## TiSi2-type titanium digermanide, +1% isotropic strain within the (100) plane
DFT-PBEsol results
near-Fermi-level density of states (DOS, window half-width ≈ 0.2 eV): 0.375 states/eV per atom
strain-induced change in total energy: 3.006 meV per atom
mean in-plane normal stress in the tension-positive convention: 2.903 GPa

## Mg3Co2Ga (P4/mmm)
DFT (LDA) results
near-Fermi-level density of states (DOS, window half-width ≈ 0.2 eV): 1.078 states/eV per atom
spin polarization P close to the Fermi level: -63.23 %
maximum site-projected spin moment: 0.503 μB

## LuRuSn (P4/nmm), keeping the LaRuSn lattice
HSE12s results
near-Fermi-level density of states (DOS, window half-width ≈ 0.2 eV): 0.608 states/eV per atom

## Sn2GePb5 (Cmm2)
rev-vdW-DF2 results
near-Fermi-level density of states (DOS, window half-width ≈ 0.2 eV): 0.251 states/eV per atom

## FeSi-type manganese monosilicide
MGGAC results
near-Fermi-level density of states (DOS, window half-width ≈ 0.2 eV): 0.288 states/eV per atom
spin polarization P close to the Fermi level: -38.98 %
maximum site-projected spin moment: 2.386 μB
experimental value: ordered moment 0.4 μB (B20, for Mn, approximate, low-temperature helical phase)

## Bi2GeS (I-42d)
DFT (LDA) results
remark: doubtful: it relaxed to a cell whose proportions differ from the given one's by over 8%
near-Fermi-level density of states (DOS, window half-width ≈ 0.2 eV): 0.498 states/eV per atom

## gamma-titanium aluminide (P4/mmm), sheared by +1.2% between the [001] and [110] axes
DFT-HSE06 results
near-Fermi-level density of states (DOS, window half-width ≈ 0.2 eV): 0.553 states/eV per atom
average electron speed at the Fermi level: 5.435 10⁵ m/s
strain-induced change in total energy: 0.926 meV per atom
shearing stress: 1.540 GPa

## Nb2Mo (Cmcm)
DFT-r2SCAN results
near-Fermi-level density of states (DOS, window half-width ≈ 0.2 eV): 0.811 states/eV per atom